Simulation summary

* glassy La2O3, reaction La-O + HCl → La-Cl + H-O of one molecule with one La-O bond, single representative site, r(La–O) = 2.46 Å, 7 O on the attacked La, 4 La on the leaving O, angles to the bond 104°/106°/135°: r²SCAN+rVV10 (remark: this method missed its lab check on reaction energies; a learned potential made the glass; other bonds change too; the search is unsure in glasses with a metal; the molecule falls apart with no barrier; the attacked bond doesn't fully break; includes a lasting rearrangement of the glass) energy change on reaction, starting from the free gas and the gas-free glass (negative when favoured) -1.46 eV
* amorphous InGaZnO4 with 6.9 OH groups/nm², O atom (in C4H13N2OZr; bonded to H and Zr; accepting an H bond from O) of the adsorbed product of the step O-Zr(NMe2)3* + H2O → O-Zr(NMe2)2(OH)* + HNMe2 (earlier: Zr(NMe2)4 binds at O-H and loses NMe2 as HNMe2), areal coverage of 0.86 per square nanometer: r²SCAN+rVV10 (remark: one small patch, and a learned potential made the glass; the surface is metastable, as it has a lower form; the product may have lower forms) d_O-H 0.96 Å, d_O-Zr 2.06 Å, H···acceptor distance of the hydrogen bond accepted from O 1.62 Å, perpendicular height above the outermost heavy atom of the adsorbate-free substrate -0.5 Å
* decomposition of H2O* into OH* and H* over Ir(111) with MeCp preadsorbed at 1.9 × 10¹⁴ cm⁻², lateral cell area: 1.61 nm²: harmonic transition-state theory on rev-vdW-DF2 (remark: this method missed its lab check on clean surfaces' barriers; any barrier to entering the layer is left out) common logarithm of the reaction probability per surface collision from the gas phase at 300 °C, layer blocking not included -4.5
* beta-Ga2O3 (space group C2/m), Be on Ga's site next to C on O's site, charge +3, on the Ga site with 6 O at 1.94 to 2.07 Å and the O site with 4 Ga at 1.87 to 2.07 Å, atom: Be with 4 O at 1.56 to 1.82 Å and 2 Ga at 2.53 Å, part of the defect: PBEsol ΔSCF on r²SCAN geometries (remark: such values missed their lab check, which had only other elements) ΔEB(Be 1s) relative to Be_Ga (q = -1) 2.06 eV
* polar orthorhombic (Pca21) Hf0.5Zr0.5O2 with Ba on 6.25% of the cation sites and Nb on 12.5% of the cation sites, zero stress, single Hf13Zr13Nb4Ba2O64 SQS, lowest-energy unconstrained switching path found, 32 f.u. reversed: r²SCAN+rVV10 (remark: not checked against measurements; the saddle is unconfirmed) ferroelectric switching barrier 14.5 meV per formula unit
* amorphous Ga-Zn oxide (Ga:Zn = 2:1), O atom (bonded to 2 Ga and 1 Zn; 3.44 Å from the defect) at interstitial H (charge -1; as H on metal; nearest metals Ga at 1.6 Å, Zn at 1.9 Å, Ga at 3.0 Å, Ga at 3.3 Å and Ga at 3.6 Å): r2SCAN (remark: such values missed their lab check; a learned potential made the glass; usually not the lowest form at this charge; includes a lasting rearrangement of the glass) C_Q (e²qQ/h) of ¹⁷O 5.13 MHz, quadrupole asymmetry parameter η 0.24
* Ta2C (ditantalum carbide) (space group No. 164), dissolved Au, Δμi ≤ 0 and vacancy E_f ≥ 0 as the only bounds on the rich limits, no limits from other compounds: PBEsol on r²SCAN geometries (remark: not checked against measurements) equilibrium activation energy for diffusion by the interstitial mechanism, relative to its most stable site (Ta-rich limit) 6.68 eV, equilibrium activation energy for diffusion by the interstitial mechanism, relative to its most stable site (C-rich limit) 7.68 eV
* gas-phase conversion of BCl(CH3)2 to BCl2CH3 via protonolysis by HCl with release of CH4: ωB97M-V//ωB97X-D3(BJ) reaction enthalpy ΔHr (298 K) -76.7 kJ/mol, free enthalpy of reaction ΔrG at 100 °C and 1 bar -72.1 kJ/mol, free enthalpy of reaction ΔrG at 200 °C and 1 bar -70.8 kJ/mol, free enthalpy of reaction ΔrG at 300 °C and 1 bar -69.3 kJ/mol, free enthalpy of reaction ΔrG at 400 °C and 1 bar -67.7 kJ/mol
* otherwise bare InN(11-20), reaction C2H5* + H* → C2H6(g) (recombinative desorption) at two bonded surface atoms (In-C2H5 and N-H), lateral cell area of 1.40 nm²: transition-state theory on RPBE//r²SCAN+rVV10 (remark: r2SCAN+rVV10 missed its lab check on barriers) log10(k/s⁻¹) at 400 °C 0.2, log10(k/s⁻¹) at 550 °C 2.5, log10(k/s⁻¹) at 700 °C 4.1
* AbbA BccB → AbbA CaaC sliding transition in GaSe-type In2SeTe bilayers with Se faces at the interface (Te-In-In-Se below, Se-In-In-Te above), site letters run upward through the stack, cations lowercase and anions uppercase: optB86b-vdW (remark: not checked against measurements) a (constrained to the monolayer lattice constant aML) 4.169 Å, electrostatic potential step change (top − bottom, in vacuum) -36.7 mV, 2D switchable OOP polarization (half the absolute change in dipole moment per area) 0.162 pC/m, C11 component of the monolayer's 2D stiffness tensor 47.5 N/m, C12 component of the monolayer's 2D stiffness tensor 12.4 N/m
* amorphous In-Ga-Zn oxide (In:Ga:Zn = 5:1:6), O atom (bonded to 1 In and 3 Zn; 2.61 Å from the defect) at an O vacancy holding two H (charge +2; as one H on metal and a hydroxyl; the missing O was bonded to 2 In and 1 Ga; nearest metals Ga at 1.8 Å, In at 2.3 Å, In at 2.4 Å, Zn at 3.4 Å and Zn at 3.7 Å): HSE06 on r²SCAN geometries (remark: such values missed their lab check; a learned potential made the glass; the sign means little, as η is near 1) C_Q (e²qQ/h) of ¹⁷O 4.13 MHz
* added sulfur atom in amorphous TiSi, one simulation cell, top saddle of the lowest-energy percolating diffusion path, with Si at 2.20 Å and Ti at 2.25, 2.32, 2.33 Å, ZPE neglected: r2SCAN (remark: not checked against measurements; a site's energy may be too low, if the glass itself settled; a most stable site has a host atom moved to another place, and a lower one may have been missed; one hop may have a higher saddle; an unconverged hop may be higher; for H in metallic glasses such barriers are mostly above the measured ones; a learned potential made the glass) activation energy of the diffusion coefficient 2.88 eV
* non-crystalline In-Ga oxide of metal composition In:Ga = 2:1, O atom (bonded to 2 In and 2 Ga at 1.97 to 2.22 Å), pristine, quenched model 7: r2SCAN (remark: such values missed their lab check; a learned potential made the glass) C_Q (e²qQ/h) of ¹⁷O 1.93 MHz, quadrupole asymmetry parameter η 0.65
* ferroelectric orthorhombic hafnium dioxide, Ti-C pair (Ti_Hf–C_O), charge -1, spin 1/2, on the O site with 3 Hf at a mean 2.10 Å, about C1 symmetry, nucleus: C with 1 Ti at 1.89 Å and 2 Hf at 2.24 to 2.25 Å, part of the defect and with the most spin: HSE06 (remark: this charge is never the stable one; the electron may be partly the host's own) carbon-13 contact hyperfine coupling 36.8 MHz, ¹³C anisotropic hyperfine parameter b (A∥ = a + 2b) 52.4 MHz, spin-up minus spin-down electron count in the atom's Voronoi cell 0.676 electrons, site-projected net spin of s character (PAW sphere) 0.016 electrons, l = 1 component of the spin population in the atom's PAW sphere 0.314 electrons
* MgO (space group Fm-3m), Cu on Mg's site, neutral, 1 unpaired electron, 1e20 defects/cm³: r²SCAN + T-matrix and Boltzmann transport (remark: this method missed its lab check; leaves out scattering by the defect's spin or reorientation) reduction in lattice thermal conductivity at 300 K 20 %, increase in thermal resistivity at 300 K 4.7 m K/kW
* fluorinated monoclinic ZrO2(-111), with 18.0 F per nm², reaction Zr* + F* + Hacnac(g) → Zr(acnac)* + HF(g) (acnac = 4-iminopent-2-en-2-olate) at a top Zr atom (originally bonded to 6 F; already out on the surface, 6.4 Å from its lattice site), in a rebuilt form of the surface, 1.33 nm² cell: HSE06-D3(BJ)//r²SCAN+rVV10 (remark: not checked against measurements; includes a rearrangement of the surface; the surface has many rebuilt forms, and lower ones may exist; the surface is metastable, as it has a lower form) reaction energy for uptake of the ligand -1.01 eV
* Cd(OH)(H2O)2-SH + Br2 reaction in water (Cd–S bond oxidation, cluster model of CdS), 3 additional explicit water molecules, 1 M etchant, stepwise oxidation: r²SCAN-D4/SMD//B3LYP-D4 (remark: this method missed its lab check; includes the metal's uptake of water; the metal may hold too few waters) reactant-complex free energy at 25 °C, referenced to the free reactants -6.2 kJ/mol, ΔG(INT1) relative to the separated reactants, bond intact and no new ligand but water on the metal, 25 °C -62.5 kJ/mol, relative Gibbs energy of TS2 at 25 °C (Br-Br bond cleavage and 2 H transfers, separated reactants = 0) -58.8 kJ/mol, ΔG_INT2 vs. infinitely separated reactants, intact bond and no new non-aqua ligand at the metal after oxidant scission, 25 °C -149.7 kJ/mol, Gibbs energy of the third activated complex (Cd-Br bond forming) minus the summed Gibbs energies of the individual reactants at 25 °C -145.1 kJ/mol, Gibbs energy of the third intermediate relative to the separated reactants (with the bond whole and a new group other than water on the metal after the oxidant has split, 25 °C) -167.2 kJ/mol
* MoN (molybdenum mononitride) (space group No. 62), Mg incorporated on the Mo sublattice (Mg_Mo), Δμi ≤ 0 and vacancy E_f ≥ 0 as the only bounds on the rich limits, no limits from other compounds: r2SCAN (remark: not checked against measurements; the perfect host can distort, which makes this less sure) solution energy of Mg under Mo-rich conditions, relative to bulk Mg -0.76 eV, solution energy of Mg under N-rich conditions, relative to bulk Mg -1.79 eV
* diffusion of the pair of substitutional P and a vacancy on Ni sites along the (110) twin boundary in MnP-type NiSi: RPBE (remark: not checked against measurements; a path might leave an antisite behind; the defect's lowest form includes an antisite, and might come apart) minimum migration barrier over directions, relative to the bulk value -0.26 eV, migration barrier in the easiest direction minus the bulk's, plus the segregation energy -1.03 eV
* gas-phase silylation Ni(EtCp)2 + SiH4 → Ni(EtCp)(SiH3) + EtCpH, EtCpH: 1-ethylcyclopentadiene: ωB97X-D3(BJ) Ni–C bond distance (reacting bond, first reactant) 2.18 Å, Mayer bond order in reactant 1 of the Ni–C bond involved in the reaction 1.85, Hirshfeld atomic charge on nickel in reactant 1 0.22 e, separation between the H and Si atoms of the second reactant's reacting bond 1.48 Å, H-Si Mayer BO (reacting bond, reactant 2) 0.96
* TiSi (space group Pnma), Cr migration by the vacancy mechanism, on Ti's site, paired with a vacancy of Ti, axes b < c < a: PBEsol on r²SCAN geometries local magnetic moment on Cr in the transition state 0.99 Bohr magnetons
* aqueous cleavage of the Ge-Si bond of GeH2-Si on an edge of a ten-atom cage cut from silicon and capped with H, as on a (100) face, with Si elsewhere (a cluster model of SiGe) by water, 3 additional explicit water molecules, pure water, direct pathway without an adduct: PBE0-D3(BJ)/SMD//B3LYP-D4 (remark: this method missed its lab check; no saddle was found, so a constrained structure stands in for it) free energy ΔG at 25 °C of the first activated complex, in which Ge-O forms as Ge-Si breaks, taking the separated reactants as zero 177.4 kJ/mol
* Ge (germanium), substitutional O (O_Ge), at the measured lattice, charge -1, C2v symmetry, atom: the defect's O, with 2 Ge as neighbours: r2SCAN on-site IFC along the stiffest principal axis (rest of the lattice fixed) 22.9 eV/Å², on-site force constant along the intermediate principal axis (all other atoms fixed) 3.39 eV/Å², on-site force constant along the softest direction (all other atoms fixed) 0.56 eV/Å²
* Zn-doped Σ27(115)[1-10] STGB in fcc Cu, solute on the Cu site 2.6 Å away from the interface plane, boundary area of 1.00 nm² per solute atom: r2SCAN (remark: this method missed its lab check) energy change on moving the solute from a substitutional site in bulk Cu to the segregation site -0.01 eV
* polar orthorhombic (Pca21) HfO2 with La on 3.12% of the cation sites and P on 3.12% of the cation sites, mechanically free, single Hf30LaPO64 SQS, monodomain, long axis as 1, polarization as 3, sign of P taken from the fluorite reference: PBEsol (remark: not checked against measurements) elastic stiffness C11 335 GPa, elastic stiffness C22 353 GPa, elastic stiffness C33 353 GPa, elastic stiffness C23 133 GPa, elastic stiffness C13 114 GPa, elastic stiffness C12 132 GPa
* surface reaction Ti(CH3)Cl3_ads → Ti(CH2)Cl3_ads + H_ads on C54-type TiSi2(131) terminated by both Si and Ti atoms (axis convention a < b < c): harmonic transition-state theory on optB88-vdW//rev-vdW-DF2 (remark: the same calculation in rev-vdW-DF2 missed its lab check on barriers; a lower path, on which other bonds change too, may exist; it probably has a faster way to split) log10 of the forward rate constant in s⁻¹ at 200 °C 0.8, log10 of the forward rate constant in s⁻¹ at 300 °C 3.0, log10 of the forward rate constant in s⁻¹ at 400 °C 4.5, lg(k_rev/s⁻¹) at 300 °C, site-normalised, unit coverages 0.2, log10 of the reactive sticking probability at 300 °C 0.0
* added Nb atom in a-SiN:H (H content 20 at.%), Fermi energy at midgap: DD-PBE0 on r²SCAN geometries (remark: not checked against measurements; the glass is a bond-switching model; no lower charge was tried) equilibrium charge state 1 e
* bare (111)-oriented platinum surface, C atom (in C9H15Pt; bonded to 3 C and Pt) of the adsorbed product of the step Pt(MeCp)Me3 → C9H15Pt* + H* (Pt(MeCp)Me3 dissociates at a C-H bond of the ring's methyl), areal coverage of 0.94 per square nanometer: RPBE ΔSCF on r²SCAN+rVV10 geometries (remark: not checked against measurements; the program warned about the relaxation's electronic state; the product may have lower forms) core-level C 1s binding-energy shift (relative to C bonded to 3 C and Pt in gaseous Pt(MeCp)Me3, after adding the adsorbate-free surface's work function) -0.32 eV
* rhombohedral bismuth(III) telluride, iridium on the bismuth site: HSE06 (remark: this method missed its lab check) stable dopant charge state q (the only one) 0.00 e
* ScAl (space group Pm-3m), Cr migration by the vacancy mechanism, on Al's site, paired with a vacancy of Al, rich limits set by the pure elements or spontaneous vacancies, ignoring other compounds: optB86b-vdW on r²SCAN geometries (remark: the same calculation in r2SCAN missed its lab check; the whole cell distorts, so it may depend on the cell's size; an upper bound; diffusion in real samples may be far faster) Sc-rich activation energy for diffusion via equilibrium vacancies 3.13 eV, Al-rich activation energy for diffusion via equilibrium vacancies 4.08 eV
* gas-phase reaction [InCl2(OAc)]2 → 2 InCl2(OAc): ωB97M-V//PBE0-D3(BJ) (remark: not checked against measurements) reaction Gibbs free energy at 500 K and 1 bar 17 kJ/mol, reaction Gibbs free energy at 700 K and 1 bar -20 kJ/mol
* sapphire (aluminium oxide), Pb incorporated on the Al sublattice (Pb_Al), charge 0, spin 1/2, about C3 symmetry, nucleus: Al with 6 O at 1.81 to 1.99 Å, 3.17 Å from the atom with the most spin, mean of 3 alike: HSE06 (remark: the isotropic part lacks core polarization) isotropic hyperfine parameter a for ²⁷Al -4.82 MHz, axial part b of the aluminum-27 hyperfine interaction (A∥ = A_iso + 2b) 0.38 MHz